DFT results

- TiRh4Zn2In (space group #123): DFT (r2SCAN) free-carrier plasma frequency 3.64 eV, r.m.s. Fermi speed 5.72 ×10⁵ m/s, product of resistivity and mean free path 23.7 ×10⁻¹⁶ Ω m², minimum unscreened plasma frequency 3.55 eV, maximum plasma frequency 3.82 eV, resistivity × MFP along the best axis 22.4 ×10⁻¹⁶ Ω m²
- Ba2YbAg5S6 (space group C2/m): DFT (r2SCAN) free-carrier plasma frequency 0.72 eV, r.m.s. Fermi speed 0.99 ×10⁵ m/s, product of resistivity and mean free path 119 ×10⁻¹⁶ Ω m², minimum unscreened plasma frequency 0.55 eV, maximum plasma frequency 0.96 eV, resistivity × MFP along the best axis 65.1 ×10⁻¹⁶ Ω m²
- Ba2LaPt (space group #38): r²SCAN+rVV10 free-carrier plasma frequency 2.14 eV, r.m.s. Fermi speed 3.05 ×10⁵ m/s, product of resistivity and mean free path 35.7 ×10⁻¹⁶ Ω m², minimum unscreened plasma frequency 1.90 eV, maximum plasma frequency 2.38 eV, resistivity × MFP along the best axis 29.0 ×10⁻¹⁶ Ω m²
- CaMgPd5P2 (space group P4/mmm): DFT (r2SCAN) free-carrier plasma frequency 3.15 eV, r.m.s. Fermi speed 5.12 ×10⁵ m/s, product of resistivity and mean free path 28.7 ×10⁻¹⁶ Ω m², minimum unscreened plasma frequency 3.06 eV, maximum plasma frequency 3.31 eV, resistivity × MFP along the best axis 28.2 ×10⁻¹⁶ Ω m²
- YOs2Si2 (space group #139): DFT (r2SCAN) free-carrier plasma frequency 4.77 eV, r.m.s. Fermi speed 5.34 ×10⁵ m/s, product of resistivity and mean free path 12.1 ×10⁻¹⁶ Ω m², minimum unscreened plasma frequency 4.36 eV, maximum plasma frequency 5.51 eV, resistivity × MFP along the best axis 9.28 ×10⁻¹⁶ Ω m²
- K2CeUS4 (space group #10): r²SCAN+rVV10 free-carrier plasma frequency 0.17 eV, r.m.s. Fermi speed 1.49 ×10⁵ m/s, minimum unscreened plasma frequency 0.11 eV, maximum plasma frequency 0.22 eV, spin polarisation of the current 100 %
- NiAs-type nickel(II) telluride: DFT (r2SCAN) free-carrier plasma frequency 4.77 eV, r.m.s. Fermi speed 5.06 ×10⁵ m/s, product of resistivity and mean free path 12.0 ×10⁻¹⁶ Ω m², minimum unscreened plasma frequency 4.67 eV, maximum plasma frequency 4.96 eV, resistivity × MFP along the best axis 10.9 ×10⁻¹⁶ Ω m²
- CrMn2Fe (space group #123): DFT (r2SCAN) free-carrier plasma frequency 3.52 eV, r.m.s. Fermi speed 3.51 ×10⁵ m/s, product of resistivity and mean free path 14.7 ×10⁻¹⁶ Ω m², minimum unscreened plasma frequency 3.08 eV, maximum plasma frequency 4.27 eV, resistivity × MFP along the best axis 10.7 ×10⁻¹⁶ Ω m²
- HfTiMnFe (space group F-43m): DFT (r2SCAN) free-carrier plasma frequency 5.71 eV, r.m.s. Fermi speed 4.60 ×10⁵ m/s, product of resistivity and mean free path 7.46 ×10⁻¹⁶ Ω m², spin polarisation of the current 27 %
- Sr3AgN (space group Pm-3m): r²SCAN+rVV10 free-carrier plasma frequency 3.36 eV, r.m.s. Fermi speed 4.81 ×10⁵ m/s, product of resistivity and mean free path 22.4 ×10⁻¹⁶ Ω m²
- Pd5In2Al (space group #55): DFT (r2SCAN) free-carrier plasma frequency 4.02 eV, r.m.s. Fermi speed 5.39 ×10⁵ m/s, product of resistivity and mean free path 17.6 ×10⁻¹⁶ Ω m², minimum unscreened plasma frequency 3.70 eV, maximum plasma frequency 4.23 eV, resistivity × MFP along the best axis 15.4 ×10⁻¹⁶ Ω m²
- HfZrRh (space group #129): DFT (r2SCAN) free-carrier plasma frequency 3.94 eV, r.m.s. Fermi speed 4.04 ×10⁵ m/s, product of resistivity and mean free path 13.7 ×10⁻¹⁶ Ω m², minimum unscreened plasma frequency 3.23 eV, maximum plasma frequency 4.26 eV, resistivity × MFP along the best axis 12.0 ×10⁻¹⁶ Ω m²
- Rh3Zn2Ge2 (space group #166): DFT (r2SCAN) free-carrier plasma frequency 5.49 eV, r.m.s. Fermi speed 6.02 ×10⁵ m/s, product of resistivity and mean free path 11.0 ×10⁻¹⁶ Ω m², minimum unscreened plasma frequency 4.26 eV, maximum plasma frequency 6.02 eV, resistivity × MFP along the best axis 9.02 ×10⁻¹⁶ Ω m²
- La2Cu2Ga (space group #65): DFT (r2SCAN) free-carrier plasma frequency 3.66 eV, r.m.s. Fermi speed 4.18 ×10⁵ m/s, product of resistivity and mean free path 16.5 ×10⁻¹⁶ Ω m², minimum unscreened plasma frequency 3.11 eV, maximum plasma frequency 4.08 eV, resistivity × MFP along the best axis 14.4 ×10⁻¹⁶ Ω m²
- Ti2Ta2Nb3 (space group #12): DFT (r2SCAN) free-carrier plasma frequency 5.05 eV, r.m.s. Fermi speed 3.29 ×10⁵ m/s, product of resistivity and mean free path 6.87 ×10⁻¹⁶ Ω m², minimum unscreened plasma frequency 4.29 eV, maximum plasma frequency 6.04 eV, resistivity × MFP along the best axis 4.71 ×10⁻¹⁶ Ω m²
- Co2NiPd8 (space group #12): DFT (r2SCAN) free-carrier plasma frequency 4.59 eV, r.m.s. Fermi speed 4.11 ×10⁵ m/s, product of resistivity and mean free path 12.8 ×10⁻¹⁶ Ω m², minimum unscreened plasma frequency 4.18 eV, maximum plasma frequency 5.03 eV, resistivity × MFP along the best axis 11.3 ×10⁻¹⁶ Ω m²
- Pt9Zn2Sn (space group P4/mmm): DFT (r2SCAN) free-carrier plasma frequency 4.44 eV, r.m.s. Fermi speed 4.03 ×10⁵ m/s, product of resistivity and mean free path 10.9 ×10⁻¹⁶ Ω m², minimum unscreened plasma frequency 3.60 eV, maximum plasma frequency 4.80 eV, resistivity × MFP along the best axis 9.32 ×10⁻¹⁶ Ω m²
- Cu2RhSn (space group #123): DFT (r2SCAN) free-carrier plasma frequency 6.01 eV, r.m.s. Fermi speed 5.76 ×10⁵ m/s, product of resistivity and mean free path 9.74 ×10⁻¹⁶ Ω m², minimum unscreened plasma frequency 4.49 eV, maximum plasma frequency 6.64 eV, resistivity × MFP along the best axis 8.65 ×10⁻¹⁶ Ω m²
- WMnCoIr (space group Pmmm): DFT (r2SCAN) free-carrier plasma frequency 5.12 eV, r.m.s. Fermi speed 5.41 ×10⁵ m/s, product of resistivity and mean free path 10.7 ×10⁻¹⁶ Ω m², minimum unscreened plasma frequency 4.82 eV, maximum plasma frequency 5.62 eV, resistivity × MFP along the best axis 8.59 ×10⁻¹⁶ Ω m²
- V6RhIr (space group #200): DFT (r2SCAN) free-carrier plasma frequency 3.88 eV, r.m.s. Fermi speed 4.14 ×10⁵ m/s, product of resistivity and mean free path 13.8 ×10⁻¹⁶ Ω m²
- Y2Rh3CuGa4 (space group #115): DFT (r2SCAN) free-carrier plasma frequency 4.36 eV, r.m.s. Fermi speed 4.65 ×10⁵ m/s, product of resistivity and mean free path 12.8 ×10⁻¹⁶ Ω m², minimum unscreened plasma frequency 3.06 eV, maximum plasma frequency 4.88 eV, resistivity × MFP along the best axis 10.2 ×10⁻¹⁶ Ω m²
- BaSrPdGa (space group #160): r²SCAN+rVV10 free-carrier plasma frequency 3.34 eV, r.m.s. Fermi speed 4.19 ×10⁵ m/s, product of resistivity and mean free path 20.1 ×10⁻¹⁶ Ω m², minimum unscreened plasma frequency 2.82 eV, maximum plasma frequency 3.57 eV, resistivity × MFP along the best axis 18.1 ×10⁻¹⁶ Ω m²
- LaPtSb (space group #186): r²SCAN+rVV10 free-carrier plasma frequency 1.77 eV, r.m.s. Fermi speed 3.86 ×10⁵ m/s, product of resistivity and mean free path 68.4 ×10⁻¹⁶ Ω m², minimum unscreened plasma frequency 1.13 eV, maximum plasma frequency 2.02 eV, resistivity × MFP along the best axis 55.3 ×10⁻¹⁶ Ω m²
- Y4P3 (space group #166): r²SCAN+rVV10 free-carrier plasma frequency 2.46 eV, r.m.s. Fermi speed 4.56 ×10⁵ m/s, product of resistivity and mean free path 38.3 ×10⁻¹⁶ Ω m², minimum unscreened plasma frequency 1.11 eV, maximum plasma frequency 2.91 eV, resistivity × MFP along the best axis 27.3 ×10⁻¹⁶ Ω m²
- Mg5PtAg4 (space group #123): DFT (r2SCAN) free-carrier plasma frequency 7.46 eV, r.m.s. Fermi speed 11.4 ×10⁵ m/s, product of resistivity and mean free path 10.4 ×10⁻¹⁶ Ω m², minimum unscreened plasma frequency 7.26 eV, maximum plasma frequency 7.56 eV, resistivity × MFP along the best axis 9.77 ×10⁻¹⁶ Ω m²
- Y4NbN5 (space group #79): DFT (r2SCAN) free-carrier plasma frequency 4.24 eV, r.m.s. Fermi speed 5.90 ×10⁵ m/s, product of resistivity and mean free path 16.5 ×10⁻¹⁶ Ω m², minimum unscreened plasma frequency 3.95 eV, maximum plasma frequency 4.76 eV, resistivity × MFP along the best axis 13.7 ×10⁻¹⁶ Ω m²
- Ag2MgTeS4 (space group Imma): DFT (r2SCAN) free-carrier plasma frequency 1.25 eV, r.m.s. Fermi speed 4.71 ×10⁵ m/s, product of resistivity and mean free path 158 ×10⁻¹⁶ Ω m², minimum unscreened plasma frequency 0.97 eV, maximum plasma frequency 1.48 eV, resistivity × MFP along the best axis 114 ×10⁻¹⁶ Ω m²
- LaRh2Bi (space group Pnma): DFT (r2SCAN) free-carrier plasma frequency 2.91 eV, r.m.s. Fermi speed 2.96 ×10⁵ m/s, product of resistivity and mean free path 18.4 ×10⁻¹⁶ Ω m², minimum unscreened plasma frequency 2.47 eV, maximum plasma frequency 3.47 eV, resistivity × MFP along the best axis 12.7 ×10⁻¹⁶ Ω m²
- Nb2VRh9 (space group #123): DFT (r2SCAN) free-carrier plasma frequency 5.20 eV, r.m.s. Fermi speed 5.39 ×10⁵ m/s, product of resistivity and mean free path 10.5 ×10⁻¹⁶ Ω m², minimum unscreened plasma frequency 4.82 eV, maximum plasma frequency 5.37 eV, resistivity × MFP along the best axis 9.73 ×10⁻¹⁶ Ω m²
- Ca2Mg3Zn (space group R-3m): DFT (r2SCAN) free-carrier plasma frequency 5.25 eV, r.m.s. Fermi speed 6.34 ×10⁵ m/s, product of resistivity and mean free path 12.7 ×10⁻¹⁶ Ω m², minimum unscreened plasma frequency 5.14 eV, maximum plasma frequency 5.46 eV, resistivity × MFP along the best axis 11.9 ×10⁻¹⁶ Ω m²
- SrIrAuGa2 (space group P4/nmm): DFT (r2SCAN) free-carrier plasma frequency 4.66 eV, r.m.s. Fermi speed 5.96 ×10⁵ m/s, product of resistivity and mean free path 14.3 ×10⁻¹⁶ Ω m², minimum unscreened plasma frequency 3.80 eV, maximum plasma frequency 5.03 eV, resistivity × MFP along the best axis 12.0 ×10⁻¹⁶ Ω m²
- ScZr2In (space group I4/mmm): DFT (r2SCAN) free-carrier plasma frequency 3.33 eV, r.m.s. Fermi speed 3.73 ×10⁵ m/s, product of resistivity and mean free path 17.4 ×10⁻¹⁶ Ω m², minimum unscreened plasma frequency 2.16 eV, maximum plasma frequency 3.78 eV, resistivity × MFP along the best axis 13.3 ×10⁻¹⁶ Ω m²